Simulation summary

- β-phase Si3N4 (0001) surface functionalized with NH2 at 6.0 groups/nm² and NH at 6.0 groups/nm², etch step (*N)2(*NH)SiF + H2O(g) → (*N)2SiF(OH)···*NH2 (H2O adding across the Si-N back bond (to *NH); biaxially strained by -2%), periodic slab with a lateral area of 1.44 nm²: transition-state theory on r²SCAN+rVV10 (remark: this method missed its lab check on barriers) log10 of the rate of crossing the barrier in s⁻¹ (from the gas at 1 Torr, per free site, 25 °C) -19.9, log10 of the rate of crossing the barrier in s⁻¹ (from the gas at 1 Torr, per free site, 250 °C) -10.8, log10 of the rate of crossing the barrier in s⁻¹ (from the gas at 1 Torr, per free site, 600 °C) -5.8, log10 of the rate constant of crossing the barrier in s⁻¹ (from the adsorbed state, 25 °C) -17.1, log10 of the rate constant of crossing the barrier in s⁻¹ (from the adsorbed state, 250 °C) -5.2, log10 of the rate constant of crossing the barrier in s⁻¹ (from the adsorbed state, 600 °C) 1.1
- an O vacancy in amorphous InGaZnO4, 168-atom sample no. 8: HISS (remark: a learned potential made the glass; not checked against measurements; corrected for the glass's own relaxation; a lower path may be missing) long-range migration barrier from the deepest site (charge +2) 1.89 eV
- clean (0001) facet of Ru, reaction MoCl5 → MoCl4* + Cl* at a full inhibitor layer of 3-hexyne (bound by hexyne → C6H9* + ½ H2; 3.2 per nm²), less one molecule per cell,, 10 Pa gas pressure, 1.57 nm² cell: transition-state theory on optB88-vdW//r²SCAN+rVV10 (remark: not checked against measurements; an unconfirmed saddle; its electronic state is in doubt; with estimated vibrations) log10 of the reverse rate constant in s⁻¹ (400 °C) 0.0
- second TS in the Si-O bond-breaking reaction of the SiO2 model cluster Si(OSiH3)(OH)2-OSiH3 with HF2⁻(aq), 3 further explicit waters, etchant at 1 mol/L, associative path; at this point: H transfer: ωB97M-V/SMD//B3LYP-D4 (remark: the vibrations don't confirm a saddle) Si-O Wiberg bond order (bond to the leaving group) 0.43, intrinsic atomic orbital charge on the central Si 1.91 e, intrinsic atomic orbital charge on the leaving O -0.91 e
- O_Al in Al(111) (site depth 2.4 Å), off-site relaxation of O: rev-vdW-DF2 (remark: metastable, as the impurity lies lower away from the site) height of O above the clean surface's top atoms -1.64 Å, displacement of O from the lattice site 1.87 Å, distance from O to the nearest Al 1.82 Å, Bader charge of O -1.74 e, largest displacement of a host atom 0.22 Å
- am-HfO2 with a surface OH concentration of 6.7 per nm², Cl atom (bonded to Al, and to Hf of the surface) of intact adsorbed AlCl3, coverage = 0.84/nm2: PBEsol ΔSCF on r²SCAN+rVV10 geometries (remark: not checked against measurements; one small patch, and a learned potential made the glass; a bond of the surface opens) core-level Cl 2p3/2 binding-energy shift (relative to Cl bonded to Al in gaseous AlCl3) -2.72 eV
- Li2Sr3 in P42/mnm, r2SCAN structure: HSE06 + Boltzmann transport with a constant mean free path (remark: the same calculation in r2SCAN missed its lab check; the structure isn't fully relaxed; the mean Hall coefficient's sign depends on the scattering that is assumed) ordinary weak-field Hall coefficient at 295 K (negative if electron-like) (field along a) 9.11 ×10⁻¹⁰ m³/C, ordinary weak-field Hall coefficient at 295 K (negative if electron-like) (field along c) -9.60 ×10⁻¹⁰ m³/C, ordinary weak-field Hall coefficient at 295 K (negative if electron-like) (averaged over directions) 2.87 ×10⁻¹⁰ m³/C
- silicon in Fd-3m, #227, recoiling Si atom, single 11.9 eV recoil along [-0.33 -0.95 -1] in a 144-atom cell at 0 K, 4-fold Si coordination, launched 49° from the vector to a bonded neighbour, initial line of flight passing 0.9 Å from the Si atom 3.7 Å ahead: r²SCAN molecular dynamics distance of the struck atom from its site (at 37.17 fs) 2.50 Å, distance of the struck atom from its site (at 57.37 fs) 3.19 Å, distance of the struck atom from its site (at 85.28 fs) 3.71 Å
- gaseous IrI(CO)3, name: tricarbonyliodoiridium: CCSD(T)//ωB97X-D3(BJ) (remark: not checked against measurements) vertical ionization energy 8.65 eV, adiabatic ionization energy 8.66 eV, adiabatic electron affinity 1.70 eV
- Hf_Al at the 180° (21-30) domain wall in wurtzite AlN, inversion domain boundary (IDB*) stepping via migration of its kinks, kink spacing 2½ cells, +2% biaxial strain normal to the polar axis, q = +1, 82 Å² of wall per defect: r²SCAN+rVV10 (remark: not checked against measurements; uncorrected for its images' field, which can attract the wall) barrier for the wall to step through the defect (easier direction) 0.583 eV, barrier for the wall to step through the defect (harder direction) 0.590 eV, highest overall climb for the wall to pass the defect (easier direction) 0.948 eV, highest overall climb for the wall to pass the defect (harder direction) 0.955 eV
- a 3-atom Mg cluster on monolayer WSe2, unreacted with the surface: rev-vdW-DF2 (remark: the same calculation in r2SCAN+rVV10 missed its lab check; the program warned about an electronic state; the heaped form may be barely stable, or a saddle) energy of the heaped or upright form less the flat-lying form 0.85 eV
- the gas-phase dissociative ionization e⁻ + Mo(O)H → MoH⁺ + O + 2 e⁻: r²SCAN-D4//ωB97X-D3(BJ) (remark: not checked against measurements) thermochemical threshold energy at 0 K 13.84 eV